Relaxed structures from a DFT study of interstitial C at the coincidence interface of RuAl(110) with O-terminated α-quartz SiO2(0001)

They can include metastable forms and reference structures, such as a clean host or a free molecule. Learned potentials proposed many of the starting structures, and made any amorphous part.

A periodic cell (Al66CO72Ru66Si30), relaxed in r2SCAN with the first 38 atoms held:
235
Lattice="0 8.4365 0 -14.9137 0 0 -0.4803 -0.4658 24.4985" pbc="T T T"
Si -7.204 1.386 21.048
Si -12.244 1.448 21.085
Si -4.684 5.603 21.059
Si -9.737 5.685 21.062
Si -2.287 1.564 21.209
Si -14.626 5.866 21.15
O -5.94 1.934 21.897
O -3.353 5.96 21.913
O -13.342 0.714 22.037
O -10.944 1.733 22.004
O -10.786 4.905 22.041
O -5.75 5.009 22.131
O -13.321 6.007 22.081
O -8.534 6.11 22.073
O -8.107 0.61 22.187
O -1.005 1.626 22.215
O -3.445 1.168 22.319
O -0.766 5.387 22.341
Al -2.356 5.418 23.339
Al -5.171 1.172 23.378
Al -14.395 1.254 23.397
Ru -10.044 3.383 23.498
Ru -6.549 3.363 23.513
Al -11.093 0.989 23.643
Al -8.234 5.227 23.639
Al -11.251 5.661 23.627
Ru -9.485 7.542 23.556
Ru -12.856 7.611 23.581
Ru -3.693 7.573 23.608
Al -8.305 1.555 23.715
Ru -0.801 3.388 23.709
Al -14.129 5.356 23.68
Ru -6.838 7.683 23.672
Al -2.236 1.227 23.808
Ru -3.743 3.349 23.796
Al -5.337 5.646 23.759
Ru -0.823 7.485 23.801
Ru -12.723 3.238 23.884
Ru -6.242 1.72 1.099
Ru -12.248 1.819 1.054
Ru -3.239 5.914 1.108
Ru -9.246 5.961 1.138
Ru -0.343 6.013 1.143
Ru -9.265 1.73 1.181
Ru -0.243 1.704 1.196
Ru -3.337 1.764 1.183
Al -7.771 3.844 1.161
Al -4.841 3.871 1.239
Ru -12.218 5.929 1.178
Ru -6.303 5.968 1.177
Al -10.743 8.053 1.158
Al -4.757 8.057 1.195
Al -1.737 3.822 1.29
Al -13.818 3.899 1.322
Al -10.639 3.878 1.312
Al -13.648 8.064 1.259
Al -7.78 8.07 1.253
Al -1.863 8.109 1.272
Al -13.687 1.731 3.323
Al -10.762 1.746 3.312
Al -7.733 1.726 3.282
Al -4.813 1.747 3.3
Al -1.786 1.732 3.296
Ru -9.225 3.829 3.339
Ru -3.285 3.838 3.302
Ru -12.235 3.85 3.341
Ru -6.288 3.861 3.276
Al -10.727 5.947 3.316
Al -13.726 5.962 3.32
Al -7.793 5.969 3.304
Al -4.746 5.95 3.264
Al -1.799 5.959 3.308
Ru -12.206 8.059 3.309
Ru -9.263 8.074 3.302
Ru -6.259 8.056 3.31
Ru -3.304 8.072 3.305
Ru -0.295 8.062 3.297
Ru -0.301 3.844 3.374
Ru -6.267 1.741 5.421
Ru -3.291 1.74 5.391
Ru -0.286 1.74 5.423
Ru -9.242 1.754 5.45
Al -10.794 3.835 5.414
Al -1.817 3.844 5.434
Al -7.706 3.852 5.393
Al -4.774 3.854 5.361
Ru -0.317 5.949 5.432
Ru -6.251 5.967 5.38
Ru -3.274 5.966 5.403
Al -13.765 8.051 5.386
Al -10.693 8.063 5.403
Al -7.781 8.066 5.403
Al -4.761 8.075 5.419
Al -1.778 8.075 5.382
Ru -12.237 1.701 5.475
Al -13.684 3.846 5.467
Ru -9.259 5.929 5.456
Ru -12.227 5.97 5.475
Al -7.713 6 7.448
Al -7.736 1.717 7.537
Al -4.736 1.748 7.539
Al -1.81 1.763 7.453
Ru -9.223 3.833 7.497
Ru -6.256 3.844 7.527
Ru -0.305 3.837 7.532
Ru -3.345 3.868 7.501
Al -13.786 5.917 7.505
Al -4.75 5.996 7.46
Ru -12.263 8.064 7.511
Ru -6.265 8.097 7.493
Ru -3.206 8.078 7.497
Al -10.744 1.731 7.55
Al -13.743 1.767 7.576
Al -10.743 5.943 7.569
Al -1.797 5.96 7.57
Ru -9.305 8.063 7.64
Ru -0.269 8.072 7.588
Ru -12.173 3.832 7.733
Al -4.708 8.211 9.431
Ru -7.831 3.951 9.538
Al -1.862 3.964 9.461
Ru -6.221 5.979 9.579
Ru -9.115 6.063 9.613
Ru -13.59 8.019 9.633
Ru -9.279 1.675 9.671
Ru -0.425 1.689 9.703
Ru -6.23 1.817 9.722
Al -13.948 3.761 9.674
Al -4.75 3.842 9.668
Ru -12.396 5.812 9.695
Ru -10.988 7.988 9.685
Al -1.795 7.984 9.692
Al -7.535 8.152 9.657
Ru -3.134 1.782 9.763
Ru -10.385 3.903 9.771
Ru -0.301 5.942 9.802
Ru -3.403 6.024 9.764
Ru -12.242 1.719 9.871
Al -7.712 2.512 11.547
Ru -12.144 3.882 11.481
Ru -9.202 7.811 11.469
Al -4.918 6.699 11.6
Al -4.716 1.555 11.705
Al -1.999 5.664 11.737
Al -7.552 5.819 11.738
Al -10.8 6.028 11.65
C -12.386 2.037 11.835
Al -1.476 2.617 11.758
Al -14.125 1.08 11.867
Al -10.395 1.707 11.975
Al -13.644 6.339 11.992
O -4.766 -0.078 12.626
O -2.316 3.989 12.66
O -7.486 4.243 12.662
O -14.529 7.974 12.831
O -8.989 2.416 12.94
O -13.59 4.726 12.935
O -6.343 6.584 12.948
O -11.991 6.748 12.939
O -14.997 2.414 13.022
O -10.295 0.306 13.111
O -4.554 2.613 13.091
O -1.858 6.617 13.181
Si -3.504 3.594 13.765
Si -5.784 7.852 13.82
Si -14.12 3.529 13.896
Si -8.395 3.62 13.859
Si -0.88 7.651 13.873
Si -11.248 7.771 13.97
O -6.857 0.508 14.328
O -1.729 0.52 14.348
O -4.231 4.922 14.335
O -9.531 4.573 14.472
O -12.363 0.199 14.744
O -12.963 2.764 14.77
O -2.747 2.873 14.997
O -7.47 3 15.022
O -15.048 4.334 14.955
O -10.311 6.994 15.045
O -4.988 7.296 15.107
O -15.089 7.018 15.183
Si -12.364 1.535 15.649
Si -7.101 1.529 15.591
Si -2.13 1.509 15.572
Si -4.497 5.843 15.639
Si -9.676 5.662 15.68
Si -14.69 5.622 15.866
O -10.846 1.804 16.162
O -13.116 5.686 16.218
O -8.193 5.893 16.277
O -5.739 1.658 16.429
O -0.799 1.869 16.397
O -3.113 6.027 16.442
O -8.333 1.016 16.497
O -3.207 0.86 16.589
O -5.65 5.224 16.599
O -10.647 5.102 16.842
O -13.262 1.214 16.952
O -0.615 5.451 17.225
Si -9.737 1.32 17.256
Si -4.569 1.13 17.41
Si -7.073 5.415 17.358
Si -12.117 5.397 17.454
Si -14.737 1.377 17.572
Si -2.161 5.544 17.65
O -10.156 -0.053 18.008
O -5 -0.264 18.083
O -7.493 4.029 18.079
O -2.616 4.08 18.127
O -0.374 -0.015 18.175
O -9.582 2.5 18.345
O -12.633 4.093 18.252
O -6.988 6.556 18.495
O -12.083 6.665 18.454
O -4.364 2.216 18.594
O -14.688 2.482 18.748
O -2.223 6.616 18.858
Si -8.58 3.474 19.158
Si -6.023 7.629 19.208
Si -11.11 7.751 19.16
Si -3.556 3.435 19.257
Si -13.653 3.549 19.38
Si -1.238 7.781 19.378
O -6.891 0.401 19.81
O -11.978 0.512 19.796
O -4.544 4.561 19.83
O -9.354 4.719 19.819
O -14.521 4.755 20.002
O -2.174 0.457 20.063
O -7.914 2.662 20.369
O -10.292 7.036 20.351
O -5.203 6.986 20.421
O -2.629 2.959 20.502
O -15.129 7.239 20.498
O -12.822 2.863 20.567

A periodic cell (Al66CO72Ru66Si30), relaxed in r2SCAN with the first 38 atoms held:
235
Lattice="0 8.4365 0 -14.9137 0 0 -0.4803 -0.4658 24.4985" pbc="T T T"
Si -7.204 1.386 21.048
Si -12.244 1.448 21.085
Si -4.684 5.603 21.059
Si -9.737 5.685 21.062
Si -2.287 1.564 21.209
Si -14.626 5.866 21.15
O -5.94 1.934 21.897
O -3.353 5.96 21.913
O -13.342 0.714 22.037
O -10.944 1.733 22.004
O -10.786 4.905 22.041
O -5.75 5.009 22.131
O -13.321 6.007 22.081
O -8.534 6.11 22.073
O -8.107 0.61 22.187
O -1.005 1.626 22.215
O -3.445 1.168 22.319
O -0.766 5.387 22.341
Al -2.356 5.418 23.339
Al -5.171 1.172 23.378
Al -14.395 1.254 23.397
Ru -10.044 3.383 23.498
Ru -6.549 3.363 23.513
Al -11.093 0.989 23.643
Al -8.234 5.227 23.639
Al -11.251 5.661 23.627
Ru -9.485 7.542 23.556
Ru -12.856 7.611 23.581
Ru -3.693 7.573 23.608
Al -8.305 1.555 23.715
Ru -0.801 3.388 23.709
Al -14.129 5.356 23.68
Ru -6.838 7.683 23.672
Al -2.236 1.227 23.808
Ru -3.743 3.349 23.796
Al -5.337 5.646 23.759
Ru -0.823 7.485 23.801
Ru -12.723 3.238 23.884
Ru -6.242 1.719 1.1
Ru -12.248 1.818 1.053
Ru -3.241 5.911 1.108
Ru -9.246 5.961 1.138
Ru -0.341 6.012 1.144
Ru -9.265 1.73 1.181
Ru -0.243 1.704 1.196
Ru -3.337 1.764 1.182
Al -7.771 3.843 1.16
Al -4.845 3.87 1.242
Ru -12.218 5.93 1.179
Ru -6.304 5.967 1.177
Al -10.744 8.052 1.157
Al -4.757 8.057 1.196
Al -1.737 3.822 1.29
Al -13.817 3.898 1.321
Al -10.639 3.878 1.312
Al -13.65 8.063 1.258
Al -7.781 8.071 1.254
Al -1.861 8.108 1.272
Al -13.691 1.732 3.323
Al -10.762 1.745 3.306
Al -7.737 1.721 3.283
Al -4.809 1.744 3.3
Al -1.79 1.731 3.296
Ru -12.233 3.848 3.339
Ru -9.223 3.831 3.341
Ru -3.287 3.838 3.3
Ru -6.295 3.858 3.282
Al -10.726 5.945 3.316
Al -4.752 5.949 3.267
Al -13.728 5.96 3.316
Al -7.791 5.97 3.307
Al -1.794 5.959 3.305
Ru -12.209 8.057 3.309
Ru -9.269 8.071 3.302
Ru -6.26 8.054 3.309
Ru -3.3 8.068 3.302
Ru -0.292 8.065 3.299
Ru -0.301 3.843 3.371
Ru -6.264 1.736 5.416
Ru -3.288 1.742 5.395
Ru -0.29 1.74 5.426
Ru -9.252 1.757 5.447
Al -10.782 3.84 5.422
Al -7.719 3.848 5.41
Al -1.82 3.844 5.428
Al -4.777 3.854 5.361
Ru -6.256 5.962 5.39
Ru -3.269 5.962 5.395
Ru -0.31 5.955 5.433
Al -13.756 8.055 5.4
Al -10.708 8.062 5.407
Al -7.791 8.068 5.399
Al -4.75 8.069 5.4
Al -1.778 8.076 5.382
Ru -12.237 1.701 5.465
Al -13.679 3.848 5.46
Ru -9.256 5.932 5.458
Ru -12.231 5.97 5.465
Al -4.74 5.984 7.45
Al -10.771 1.727 7.545
Al -7.736 1.716 7.505
Al -4.745 1.743 7.54
Al -1.806 1.761 7.48
Ru -6.253 3.818 7.534
Ru -3.345 3.86 7.502
Ru -0.307 3.853 7.505
Al -13.756 5.919 7.531
Al -10.747 5.94 7.547
Al -7.732 5.985 7.459
Ru -6.243 8.091 7.466
Ru -3.212 8.08 7.492
Al -13.73 1.768 7.554
Ru -9.242 3.822 7.552
Al -1.801 5.965 7.563
Ru -12.267 8.047 7.555
Ru -9.333 8.081 7.636
Ru -0.272 8.07 7.586
Ru -12.165 3.823 7.705
Al -1.846 3.954 9.45
Al -4.708 8.19 9.428
Al -7.555 7.948 9.479
Al -13.93 3.859 9.613
Ru -7.805 4.014 9.55
Ru -6.181 5.94 9.581
Ru -9.223 6.072 9.644
Ru -9.21 1.692 9.66
Ru -0.364 1.729 9.667
Al -4.752 3.804 9.675
Ru -12.303 5.874 9.68
Al -1.802 8.033 9.683
Ru -13.612 8.056 9.675
Ru -6.338 1.732 9.842
Ru -12.264 1.809 9.832
Ru -3.178 1.781 9.771
Ru -3.388 6.011 9.763
Ru -0.303 5.981 9.782
Ru -11.014 8.095 9.751
Ru -10.394 3.883 9.855
C -7.767 0.875 10.96
Ru -12.257 3.612 11.459
Ru -9.084 8.028 11.5
Al -7.904 2.846 11.614
Al -10.818 5.956 11.615
Al -4.916 6.676 11.603
Al -4.577 1.523 11.743
Al -1.513 2.552 11.71
Al -1.964 5.652 11.726
Al -7.588 5.864 11.733
Al -14.063 1.126 11.782
Al -13.613 6.268 11.911
Al -10.597 1.791 11.963
O -4.767 -0.083 12.64
O -2.282 3.968 12.648
O -7.593 4.317 12.787
O -14.464 8.014 12.788
O -9.171 2.532 12.945
O -13.55 4.652 12.866
O -6.338 6.577 12.938
O -14.932 2.373 12.976
O -11.918 6.633 12.964
O -10.432 0.363 13.07
O -4.561 2.628 13.098
O -1.794 6.631 13.149
Si -3.48 3.597 13.752
Si -0.81 7.671 13.829
Si -5.801 7.847 13.819
Si -14.081 3.491 13.868
Si -8.533 3.638 13.949
Si -11.256 7.745 13.965
O -6.874 0.501 14.333
O -1.682 0.52 14.335
O -4.197 4.932 14.323
O -9.646 4.594 14.573
O -12.93 2.712 14.738
O -12.393 0.134 14.758
O -14.994 4.319 14.918
O -2.722 2.869 14.979
O -7.587 2.959 15.057
O -15.026 7.011 15.132
O -10.254 7.067 15.051
O -5.008 7.287 15.107
Si -12.358 1.487 15.643
Si -7.128 1.504 15.604
Si -2.114 1.5 15.555
Si -4.494 5.84 15.632
Si -9.68 5.731 15.738
Si -14.663 5.614 15.832
O -10.834 1.754 16.145
O -13.094 5.669 16.218
O -8.167 5.907 16.272
O -5.751 1.671 16.415
O -0.798 1.867 16.401
O -3.117 6.037 16.441
O -8.324 0.952 16.534
O -3.217 0.858 16.551
O -5.642 5.2 16.587
O -10.627 5.22 16.937
O -13.257 1.213 16.952
O -0.613 5.451 17.176
Si -9.738 1.287 17.262
Si -4.571 1.14 17.387
Si -7.058 5.411 17.357
Si -12.132 5.424 17.491
Si -14.732 1.379 17.573
Si -2.149 5.549 17.633
O -10.178 -0.079 18.012
O -4.999 -0.249 18.075
O -7.501 4.029 18.073
O -2.6 4.088 18.124
O -0.365 -0.013 18.179
O -9.584 2.489 18.331
O -12.62 4.099 18.269
O -6.965 6.549 18.493
O -12.161 6.689 18.495
O -4.352 2.229 18.565
O -14.679 2.487 18.745
O -2.201 6.615 18.846
Si -3.548 3.441 19.247
Si -8.587 3.468 19.151
Si -6.011 7.634 19.205
Si -11.136 7.748 19.171
Si -13.651 3.552 19.388
Si -1.23 7.784 19.38
O -6.887 0.397 19.812
O -11.979 0.53 19.79
O -4.539 4.562 19.827
O -9.356 4.714 19.82
O -14.525 4.759 19.997
O -2.173 0.455 20.063
O -7.918 2.655 20.36
O -10.308 7.028 20.351
O -5.189 6.989 20.415
O -2.628 2.955 20.493
O -15.125 7.242 20.502
O -12.827 2.867 20.58

A periodic cell (Al66CO72Ru66Si30), relaxed in r2SCAN with the first 38 atoms held:
235
Lattice="0 8.4365 0 -14.9137 0 0 -0.4803 -0.4658 24.4985" pbc="T T T"
Si -7.204 1.386 21.048
Si -12.244 1.448 21.085
Si -4.684 5.603 21.059
Si -9.737 5.685 21.062
Si -2.287 1.564 21.209
Si -14.626 5.866 21.15
O -5.94 1.934 21.897
O -3.353 5.96 21.913
O -13.342 0.714 22.037
O -10.944 1.733 22.004
O -10.786 4.905 22.041
O -5.75 5.009 22.131
O -13.321 6.007 22.081
O -8.534 6.11 22.073
O -8.107 0.61 22.187
O -1.005 1.626 22.215
O -3.445 1.168 22.319
O -0.766 5.387 22.341
Al -2.356 5.418 23.339
Al -5.171 1.172 23.378
Al -14.395 1.254 23.397
Ru -10.044 3.383 23.498
Ru -6.549 3.363 23.513
Al -11.093 0.989 23.643
Al -8.234 5.227 23.639
Al -11.251 5.661 23.627
Ru -9.485 7.542 23.556
Ru -12.856 7.611 23.581
Ru -3.693 7.573 23.608
Al -8.305 1.555 23.715
Ru -0.801 3.388 23.709
Al -14.129 5.356 23.68
Ru -6.838 7.683 23.672
Al -2.236 1.227 23.808
Ru -3.743 3.349 23.796
Al -5.337 5.646 23.759
Ru -0.823 7.485 23.801
Ru -12.723 3.238 23.884
Ru -12.249 1.815 1.049
Ru -6.246 1.717 1.101
Ru -3.247 5.909 1.105
Ru -9.247 5.957 1.136
Ru -0.345 6.008 1.14
Ru -9.266 1.728 1.179
Ru -0.247 1.701 1.192
Ru -3.342 1.761 1.179
Al -7.773 3.842 1.158
Al -4.85 3.867 1.241
Ru -12.219 5.928 1.173
Ru -6.307 5.965 1.173
Al -10.742 8.049 1.153
Al -4.764 8.055 1.193
Al -1.744 3.819 1.288
Al -13.819 3.894 1.318
Al -10.639 3.875 1.309
Al -13.652 8.061 1.254
Al -7.785 8.068 1.252
Al -1.867 8.104 1.27
Al -13.7 1.73 3.311
Al -10.761 1.742 3.3
Al -7.744 1.719 3.281
Al -4.821 1.743 3.3
Al -1.797 1.728 3.29
Ru -12.234 3.841 3.332
Ru -9.225 3.827 3.338
Ru -3.301 3.834 3.299
Ru -6.303 3.855 3.284
Al -10.727 5.941 3.304
Al -4.767 5.946 3.254
Al -13.727 5.956 3.299
Al -7.793 5.967 3.298
Al -1.813 5.956 3.292
Ru -12.21 8.056 3.299
Ru -9.272 8.067 3.302
Ru -6.27 8.054 3.308
Ru -3.316 8.067 3.298
Ru -0.297 8.058 3.289
Ru -0.31 3.84 3.362
Ru -12.244 1.7 5.442
Ru -9.255 1.75 5.443
Ru -6.282 1.738 5.416
Ru -3.3 1.737 5.388
Ru -0.3 1.732 5.412
Al -13.686 3.84 5.445
Al -10.776 3.832 5.417
Al -7.728 3.845 5.424
Al -4.802 3.846 5.374
Al -1.835 3.839 5.416
Ru -9.254 5.929 5.442
Ru -0.321 5.946 5.392
Ru -12.228 5.961 5.437
Ru -6.27 5.96 5.386
Ru -3.306 5.959 5.375
Al -13.752 8.047 5.386
Al -10.715 8.059 5.41
Al -7.797 8.066 5.406
Al -4.782 8.072 5.406
Al -1.793 8.067 5.362
Al -10.793 1.715 7.509
Al -7.754 1.712 7.528
Al -4.758 1.75 7.52
Al -13.731 1.753 7.535
Al -1.81 1.752 7.477
Ru -0.32 3.84 7.487
Ru -3.364 3.863 7.489
Al -13.77 5.906 7.458
Al -10.74 5.937 7.504
Al -7.735 5.987 7.465
Al -4.771 5.983 7.466
Al -1.836 5.963 7.464
Ru -6.285 8.09 7.489
Ru -3.236 8.08 7.465
Ru -0.282 8.065 7.54
Ru -9.22 3.829 7.583
Ru -6.3 3.839 7.578
Ru -12.28 8.025 7.555
Ru -9.336 8.062 7.64
Ru -12.158 3.826 7.68
Al -1.871 3.916 9.429
Al -4.72 8.183 9.407
Ru -9.322 1.672 9.6
Al -13.913 3.799 9.584
Ru -12.346 5.838 9.624
Ru -0.355 5.943 9.638
Ru -9.175 6.029 9.579
Ru -6.244 5.961 9.584
Al -7.572 8.106 9.639
Al -1.817 8.053 9.62
Ru -0.361 1.727 9.686
Ru -6.221 1.795 9.709
Ru -7.844 3.885 9.684
Al -4.757 3.861 9.678
Ru -13.671 8.108 9.67
Ru -12.253 1.783 9.819
Ru -3.181 1.784 9.758
Ru -10.411 3.887 9.84
Ru -3.361 6.025 9.752
Ru -11.012 8.058 9.768
C -13.804 6.537 10.789
Ru -9.276 7.892 11.447
Al -7.812 1.854 11.507
Ru -12.238 3.577 11.491
Al -10.778 5.89 11.616
Al -4.907 6.716 11.576
Al -4.67 1.57 11.717
Al -1.532 2.531 11.706
Al -2.062 5.617 11.722
Al -7.597 5.944 11.747
Al -14.03 1.158 11.832
Al -10.496 1.845 11.982
O -4.649 -0.042 12.65
Al -13.496 6.402 12.642
O -2.274 3.965 12.658
O -7.598 4.568 12.811
O -8.907 2.415 12.883
O -6.28 6.684 12.886
O -14.949 2.371 13.013
O -14.361 8.079 13.049
O -10.37 0.413 13.11
O -4.56 2.652 13.093
O -13.517 4.644 13.051
O -11.79 6.616 13.104
O -1.608 6.595 13.073
Si -3.475 3.589 13.764
Si -8.381 3.65 13.816
Si -5.703 7.89 13.812
Si -0.807 7.663 13.922
Si -14.093 3.429 13.963
Si -11.06 7.751 14.044
O -6.793 0.531 14.316
O -4.144 4.945 14.338
O -1.744 0.449 14.4
O -9.611 4.424 14.553
O -12.954 2.596 14.782
O -12.228 0.032 14.897
O -2.717 2.839 14.981
O -7.425 3.01 14.964
O -15.014 4.232 15.03
O -10.024 7.003 15.026
O -4.949 7.294 15.111
O -15.051 6.919 15.195
Si -2.118 1.489 15.597
Si -7.065 1.562 15.564
Si -4.438 5.852 15.648
Si -12.316 1.426 15.711
Si -9.592 5.59 15.683
Si -14.666 5.537 15.921
O -10.821 1.79 16.206
O -13.086 5.619 16.231
O -8.095 5.754 16.254
O -5.712 1.684 16.426
O -0.762 1.831 16.388
O -3.04 6.052 16.433
O -8.292 1.032 16.477
O -3.191 0.872 16.63
O -5.549 5.209 16.638
O -10.598 5.174 16.876
O -13.24 1.141 16.998
Si -9.678 1.325 17.269
O -0.587 5.415 17.28
Si -4.57 1.14 17.425
Si -6.99 5.373 17.373
Si -12.075 5.41 17.478
Si -14.719 1.358 17.588
Si -2.144 5.535 17.669
O -10.095 -0.039 18.041
O -4.998 -0.259 18.085
O -7.392 4.009 18.143
O -2.633 4.072 18.113
O -0.386 -0.017 18.195
O -9.525 2.527 18.331
O -12.575 4.114 18.299
O -12.081 6.709 18.436
O -6.972 6.556 18.471
O -4.375 2.213 18.62
O -14.66 2.501 18.725
O -2.218 6.598 18.881
Si -8.539 3.487 19.174
Si -6.025 7.63 19.205
Si -11.09 7.77 19.161
Si -3.558 3.434 19.263
Si -13.634 3.56 19.387
Si -1.246 7.776 19.396
O -6.897 0.404 19.803
O -11.964 0.533 19.786
O -4.54 4.564 19.83
O -9.33 4.735 19.812
O -14.517 4.762 19.995
O -2.188 0.452 20.067
O -7.927 2.667 20.403
O -10.305 7.033 20.358
O -5.209 6.985 20.419
O -2.616 2.961 20.496
O -15.13 7.244 20.511
O -12.833 2.865 20.586

A periodic cell (Al66CO72Ru66Si30), relaxed in r2SCAN with the first 38 atoms held:
235
Lattice="0 8.4365 0 -14.9137 0 0 -0.4803 -0.4658 24.4985" pbc="T T T"
Si -7.204 1.386 21.048
Si -12.244 1.448 21.085
Si -4.684 5.603 21.059
Si -9.737 5.685 21.062
Si -2.287 1.564 21.209
Si -14.626 5.866 21.15
O -5.94 1.934 21.897
O -3.353 5.96 21.913
O -13.342 0.714 22.037
O -10.944 1.733 22.004
O -10.786 4.905 22.041
O -5.75 5.009 22.131
O -13.321 6.007 22.081
O -8.534 6.11 22.073
O -8.107 0.61 22.187
O -1.005 1.626 22.215
O -3.445 1.168 22.319
O -0.766 5.387 22.341
Al -2.356 5.418 23.339
Al -5.171 1.172 23.378
Al -14.395 1.254 23.397
Ru -10.044 3.383 23.498
Ru -6.549 3.363 23.513
Al -11.093 0.989 23.643
Al -8.234 5.227 23.639
Al -11.251 5.661 23.627
Ru -9.485 7.542 23.556
Ru -12.856 7.611 23.581
Ru -3.693 7.573 23.608
Al -8.305 1.555 23.715
Ru -0.801 3.388 23.709
Al -14.129 5.356 23.68
Ru -6.838 7.683 23.672
Al -2.236 1.227 23.808
Ru -3.743 3.349 23.796
Al -5.337 5.646 23.759
Ru -0.823 7.485 23.801
Ru -12.723 3.238 23.884
Ru -6.243 1.717 1.103
Ru -12.244 1.818 1.054
Ru -3.242 5.909 1.109
Ru -9.244 5.959 1.143
Ru -0.342 6.013 1.142
Ru -9.263 1.73 1.185
Ru -0.242 1.703 1.194
Ru -3.339 1.765 1.183
Al -7.765 3.843 1.169
Al -4.854 3.87 1.249
Ru -12.215 5.93 1.18
Ru -6.303 5.969 1.18
Al -10.736 8.051 1.161
Al -4.76 8.056 1.198
Al -1.734 3.821 1.285
Al -13.808 3.898 1.325
Al -10.637 3.877 1.313
Al -13.648 8.063 1.258
Al -7.78 8.069 1.259
Al -1.867 8.107 1.276
Al -13.688 1.733 3.318
Al -10.755 1.74 3.309
Al -7.734 1.722 3.294
Al -4.819 1.747 3.306
Al -1.789 1.727 3.292
Ru -3.281 3.837 3.291
Ru -6.301 3.856 3.302
Al -10.718 5.947 3.319
Al -4.761 5.943 3.277
Al -13.725 5.957 3.314
Al -7.783 5.965 3.317
Al -1.8 5.96 3.306
Ru -12.206 8.055 3.309
Ru -9.259 8.069 3.314
Ru -6.26 8.053 3.32
Ru -3.314 8.067 3.312
Ru -0.292 8.062 3.297
Ru -12.218 3.847 3.353
Ru -9.227 3.828 3.351
Ru -0.299 3.842 3.365
Al -4.748 3.852 5.345
Ru -6.267 1.744 5.44
Ru -3.288 1.734 5.389
Ru -0.287 1.735 5.417
Al -7.769 3.844 5.448
Al -1.813 3.843 5.415
Ru -6.26 5.951 5.425
Ru -3.276 5.967 5.405
Ru -0.312 5.953 5.423
Al -13.754 8.05 5.392
Al -10.708 8.058 5.412
Al -7.778 8.064 5.423
Al -4.776 8.068 5.439
Al -1.782 8.073 5.381
Ru -12.232 1.708 5.462
Ru -9.252 1.743 5.452
Al -13.682 3.846 5.45
Al -10.737 3.837 5.481
Ru -9.252 5.935 5.465
Ru -12.223 5.959 5.463
Al -10.78 1.739 7.534
Al -7.77 1.692 7.52
Al -4.717 1.726 7.534
Al -13.735 1.758 7.548
Al -1.802 1.756 7.467
Ru -6.235 3.828 7.502
Ru -0.296 3.845 7.499
Ru -3.316 3.866 7.486
Al -13.767 5.919 7.51
Al -10.753 5.917 7.542
Al -7.756 5.997 7.491
Al -4.741 5.998 7.49
Ru -12.281 8.043 7.54
Ru -6.285 8.085 7.549
Ru -3.211 8.076 7.503
Al -1.793 5.965 7.559
Ru -9.354 8.064 7.641
Ru -0.278 8.067 7.572
Ru -12.179 3.823 7.695
Ru -9.174 3.826 7.743
C -6.591 3.868 9.373
Al -1.82 3.948 9.443
Al -4.725 8.188 9.446
Ru -9.333 1.651 9.621
Al -13.917 3.832 9.613
Ru -6.267 5.863 9.625
Ru -9.269 6.021 9.602
Ru -0.373 1.724 9.664
Ru -6.272 1.865 9.741
Al -4.529 3.842 9.721
Ru -12.361 5.862 9.68
Ru -13.63 8.031 9.666
Al -1.767 8.023 9.685
Ru -11.028 8.059 9.712
Al -7.637 8.052 9.665
Ru -12.328 1.768 9.835
Ru -3.154 1.763 9.769
Ru -3.373 6.043 9.767
Ru -0.308 5.954 9.791
Ru -10.568 3.865 9.893
Ru -8.174 3.865 10.372
Ru -12.281 3.568 11.533
Ru -9.372 7.896 11.521
Al -7.867 1.546 11.617
Al -4.919 6.649 11.604
Al -4.671 1.547 11.715
Al -1.533 2.544 11.716
Al -1.978 5.643 11.736
Al -10.878 5.901 11.66
Al -14.098 1.096 11.785
Al -7.655 6.113 11.787
Al -13.66 6.249 11.94
Al -10.542 1.822 12.003
O -4.715 -0.08 12.623
O -7.798 4.513 12.574
O -2.285 3.963 12.652
O -14.5 7.999 12.797
O -13.617 4.605 12.878
O -14.984 2.338 12.98
O -8.956 2.293 12.979
O -12.043 6.606 12.971
O -6.31 6.61 12.974
O -10.559 0.367 13.087
O -4.56 2.638 13.079
O -1.819 6.614 13.163
Si -8.415 3.618 13.754
Si -3.487 3.593 13.755
Si -0.836 7.65 13.848
Si -5.727 7.876 13.827
Si -14.136 3.447 13.889
Si -11.317 7.685 13.966
O -6.802 0.547 14.298
O -4.191 4.935 14.327
O -1.699 0.496 14.363
O -9.596 4.418 14.526
O -12.979 2.636 14.719
O -12.408 0.048 14.848
O -7.348 3.071 14.857
O -10.264 6.931 14.949
O -2.738 2.852 14.979
O -15.02 4.282 14.954
O -15.042 6.976 15.137
O -4.948 7.313 15.117
Si -7.064 1.621 15.522
Si -2.123 1.493 15.571
Si -9.671 5.598 15.642
Si -4.473 5.849 15.636
Si -12.38 1.447 15.658
Si -14.667 5.589 15.847
O -10.866 1.762 16.143
O -13.095 5.642 16.207
O -8.178 5.854 16.217
O -8.322 1.134 16.415
O -5.724 1.713 16.407
O -0.803 1.87 16.406
O -3.092 6.028 16.444
O -3.211 0.857 16.582
O -5.631 5.23 16.588
O -10.626 5.128 16.857
O -13.268 1.215 16.98
Si -9.719 1.344 17.222
O -0.599 5.442 17.204
Si -7.069 5.415 17.324
Si -4.576 1.148 17.395
Si -12.098 5.409 17.458
Si -14.745 1.384 17.587
Si -2.141 5.537 17.646
O -10.1 -0.032 18.001
O -5.025 -0.243 18.062
O -7.484 4.037 18.067
O -2.603 4.076 18.124
O -0.382 -0.008 18.187
O -9.582 2.524 18.315
O -12.61 4.117 18.281
O -12.069 6.706 18.422
O -7.001 6.568 18.453
O -4.357 2.219 18.59
O -14.687 2.499 18.751
O -2.204 6.602 18.861
Si -8.574 3.48 19.144
Si -11.078 7.772 19.141
Si -6.035 7.627 19.189
Si -3.547 3.436 19.255
Si -13.646 3.559 19.385
Si -1.239 7.779 19.387
O -6.897 0.389 19.817
O -11.949 0.528 19.789
O -4.535 4.555 19.835
O -9.345 4.717 19.823
O -14.523 4.762 19.998
O -2.184 0.447 20.071
O -10.285 7.033 20.337
O -7.91 2.656 20.351
O -5.207 6.972 20.392
O -2.618 2.958 20.497
O -15.127 7.244 20.508
O -12.83 2.864 20.578
